First-principles data

According to r2SCAN+rVV10, La2ThO in P4/nmm has a calculated density of 8.61 g/cm³, an E_hull (compound itself excluded from the hull) of 83 meV/atom, an energy of cohesion of 5.93 eV/atom and a density of states at the Fermi level of 0.76 per eV per atom.

According to DFT-PBEsol, Pd3Bi5Te in P3m1 has a modulus of rigidity of 18 GPa and an elastic modulus (E) of 50 GPa.

At the DFT-r2SCAN level, Ba2Ge(10-10) in P-62m shows a work function Φ of 1.89 eV.

According to DFT-HSE06, Ca6NbO8 in Cmmm has a calculated lowest direct bandgap of 1.44 eV.

According to r2SCAN+U, Ba2NiTeO6(01-15) in R-3m (remark: may be polar) has a surface energy of 1.06 J/m2.

At the DFT-r2SCAN level, CaCoO2 in R-3m shows a net magnetization of 0.00 Bohr magnetons per atom.

According to DFT-r2SCAN, Mo2N in I41/amd has a transport spin polarisation P_t (negative for minority spin) of 0.00 %, a smallest principal value of the plasma frequency tensor of 5.05 eV, a max. eigenvalue of the ω_p tensor of 5.35 eV, a ρλ product of 8.3 10⁻¹⁶ Ω m², a resistivity–mean free path product along the most favorable axis of 8.0 10⁻¹⁶ Ω m² and a resistivity scaling figure of merit ρ_0 × λ (worst axis) of 8.9 10⁻¹⁶ Ω m².

According to r2SCAN+rVV10, InSiSe3 in R-3 has a calculated density of 5.05 g/cm³, an E_hull (compound itself excluded from the hull) of -53 meV/atom and an energy of cohesion of 3.73 eV/atom.